Calculated properties

Within DD-r2SCANH, Zr3N4 in R-3m is found to have a computed widest gap near the Fermi level of 1.970 eV and a computed gap between filled and empty levels of 1.970 eV. Experimentally, Zr3N4 (cubic Th3P4 type, I-43d) has a band gap of 1.6 eV (direct; spectroscopy combined with theory, soft X-ray spectroscopy).